Task: estimate the SG4 result for an Au-on-Mg substitution (AuMg) (next to 2 Ga, 8 Mg and 2 Zn) in Mg$_6$ZnGa in Fmmm (sublattice concentration 1/24).
Answer: density of states within about 0.4 eV of the Fermi energy 0.392 states/eV per atom

Q: What does DFT-HSE06 give for the La$_3$Pt$_2$Si$_4$ (110) surface in C2/m (7.8 Å thick film)?
A: The density of states within about 0.2 eV of the Fermi energy is 0.443 states/eV per atom.

Task: estimate the DFT-HSE06 result for a neutral B interstitial (B$_\text{i}$) in Mg$_2$AuIn in P4/mmm (32 atoms/cell).
Answer: density of states within about 0.4 eV of the Fermi energy 0.295 states/eV per atom

Q: What does HSE06+D3(BJ) give for AlB$_7$N$_4$P$_4$ in Cm (remark: doubtful: it includes the strain energy of another functional's geometry)?
A: The enthalpy of formation is -0.37 eV/atom.

Task: estimate the DFT-HSE06 result for a thin film exposing the (010) face of Y$_3$FeAg (thickness: approx. 8 Å, indexing: ordered cell, substitution: Cu for outermost Ag).
Answer: density of states within about 0.2 eV of the Fermi energy 0.647 states/eV per atom, degree of spin polarisation around E$_F$ -5.70 % and maximum atom-resolved spin moment 2.572 μ_B

Task: estimate the DFT-HSE06 result for ordered InCl$_{0.6}$I$_{0.4}$ in C2/m.
Answer: V/N 37.8 Å3/atom

Q: What does PET-OMat-S (machine-learned potential) give for Fe substituting for Co in MgCo2P2 in I4/mmm (1 in 10)?
A: The substitutional energy is 0.01 eV.

Q: What does DFT-HSE06 give for the Ta$_4$Ru (110) surface in I4/m (10.2 Å thick film)?
A: The density of states within about 0.2 eV of the Fermi energy is 0.751 states/eV per atom.

Q: What does r2SCAN+SOC give for a Cd-on-Mg substitution (CdMg) (14-fold site) in Mg$_4$Rh$_2$AuCu in R$\bar{3}$m (sublattice concentration 1/16) (remark: doubtful: it includes the strain energy of another functional's geometry)?
A: The substitutional energy is 0.56 eV.

Q: What does DFT-HSE06 give for the (11-20) surface of MnCo3 in P-6m2 (6.1 Å film) (remark: doubtful: it includes the strain energy of another functional's geometry)?
A: The surface energy σ is 0.22 J m-2.

Task: estimate the DFT (LDA) result for a two-dimensional crystal of CdI$_2$ in P$\bar{3}$m1 (N = 4 layers).
Answer: calculated electronic band gap 2.14 eV
Measurements on bulk CdI2 (phase not stated) find a band gap of 3.1 eV (bulk).

Q: What does DFT (LDA) give for Sr$_2$LaYO$_8$ in Cm?
A: The calculated electronic band gap is 0.00 eV.

Q: What does DFT-PBEsol give for Co substituting for Zn (5-fold site) in Ba2MgZn3Ga4 in C222 (1 in 9)?
A: The density of states within about 0.4 eV of the Fermi energy is 0.601 states/eV per atom.

Task: estimate the DFT-HSE06 result for Ti$_4$GaSn in P$\bar{6}$m2.
Answer: density of states within about 0.4 eV of the Fermi energy 0.556 states/eV per atom

Q: What does rev-vdW-DF2 give for Hf4Al3 in Cmmm?
A: The density of states within about 0.4 eV of the Fermi energy is 0.506 states/eV per atom.

Q: What does DFT-r2SCAN give for a neutral Cu vacancy in AgCu2I4 in P-42m (28-atom cell)?
A: The density of states within about 0.4 eV of the Fermi energy is 0.883 states/eV per atom.

Q: What does EV93 give for W2Mo3S6Se4 in Cm?
A: The hole effective mass m$_h$* harmonically averaged over directions is 0.829 mₑ.

Task: estimate the r2SCAN+rVV10 result for L12 Fe$_3$Ge.
Answer: total magnetic moment per atom 1.90 μ_B/atom
Experiment gives it a saturation moment per atom of 1.65 μB (cubic).

Task: estimate the DFT-r2SCAN result for the (100) surface of KNa2CrO4 in I-42m (11.5 Å film).
Answer: ⟨d$_{NN}$⟩ 1.958 angstrom, extent of the slab's atomic coordinates along the surface normal 10.41 angstrom and shortest nearest-neighbor distance 1.659 angstrom

Task: estimate the DFT-PBEsol result for ZrTiNbSb in I4/mmm.
Answer: density of states within about 0.4 eV of the Fermi energy 0.746 states/eV per atom, Hill-averaged shear modulus G$_H$ 64.60 GPa, Young's modulus (Voigt–Reuss–Hill average) 166.7 GPa, highest phonon frequency at q = 0 for the cell used in the calculation 235.9 cm-1, mixing enthalpy with respect to P4/mmm Ti$_2$NbSb and P4/mmm Zr$_2$NbSb 32.77 meV/atom and VRH Poisson's ratio 0.290

Task: estimate the DFT-PBEsol result for the (101) surface of U2N2Te in I4/mmm (3.7 Å film).
Answer: density of states within about 0.2 eV of the Fermi energy 2.325 states/eV per atom, degree of spin polarisation around E$_F$ 99.37 % and maximum atom-resolved spin moment 1.449 μ_B

Q: What does DFT-PBEsol give for Ba$_4$Au$_3$Zn in Pmm2?
A: The unit-cell parameter a is 4.531 angstrom, the unit cell dimension b is 4.785 angstrom, the c-axis lattice parameter is 12.11 angstrom, the theoretical density is 7.622 g/cm3, the ⟨d$_{NN}$⟩ is 3.113 angstrom and the average distance between Au and its 2 nearest neighbours is 2.913 angstrom.

Task: estimate the DFT-PBEsol result for MgZn7S4Se4 in P3m1.
Answer: bulk modulus K 68 GPa

Task: estimate the DFT-r2SCAN result for Ti$_3$In in Pm$\bar{3}$m.
Answer: unit-cell parameter a 4.154 angstrom

Q: What does DFT-PBEsol give for Ni$_3$In in I4/mmm?
A: The Fermi velocity averaged over the Fermi surface is 1.878 10⁵ m/s, the Hill-averaged shear modulus G$_H$ is 58.81 GPa, the Young's modulus (Voigt–Reuss–Hill average) is 159.0 GPa, the C11 is 232.4 GPa, the C12 is 137.7 GPa and the C13 is 164.6 GPa.

Task: estimate the DFT-r2SCAN result for a thin film exposing the (11$\bar{2}$0) face of In$_2$CoNiSb$_2$ (≈9-Å-thick layer, film plane {110} in the underlying cubic frame, outermost Co exchanged for Ag) (remark: doubtful).
Answer: workfunction 4.25 eV

Task: estimate the DFT-r2SCAN result for the InAu$_7$Ge$_2$ (100) surface in I4/mmm (8.7 Å thick film) (remark: doubtful: the cells may differ in a second way, such as a distortion that only some of them made, so their differences needn't come from the stated change).
Answer: surface energy σ 0.49 J m-2

Task: estimate the HISS+SOC result for a thin film exposing the (100) face of ScZrIn (thickness ≈ 8 Å).
Answer: workfunction 3.04 eV

Q: What does M08-SO give for a Ca-on-Mg substitution (CaMg) in MgCu$_2$SiSe$_4$ in Pmn2$_1$ (sublattice concentration 1/8)?
A: The calculated widest gap in the density of states around E$_F$ is 4.318 eV and the calculated energy gap between occupied and unoccupied states is 4.318 eV.

Task: estimate the r2SCAN+rVV10 result for a Mn-on-Ru substitution (MnRu) in hexagonal perovskite NaBa$_3$Ru$_2$O$_9$ (sublattice concentration 1/4) (remark: not the ground state; doubtful: it includes the strain energy of another functional's geometry).
Answer: substitutional energy -1.79 eV

Task: estimate the DFT-r2SCAN result for the AuCrTe$_2$ (10$\bar{1}$0) surface in R$\bar{3}$m (6.8 Å thick film).
Answer: total magnetic moment per atom 0.81 μ_B/atom

Task: estimate the DFT (LDA) result for the (110) surface of Ti2CrRh in P4/mmm (4.2 Å film).
Answer: surface energy σ 2.60 J m-2